First-principles data

aluminum antimonide (on the lattice of GaSb) was studied in DFT (r2SCAN), where its B_0 equals 62 GPa. Experimentally, unstrained AlSb (F-43m) has a bulk modulus of 56 GPa.

Within GFN1-xTB (tight binding), ordered InP0.75Sb0.25 [Amm2] is found to have a cell volume per atom of 28.2 Å³/atom.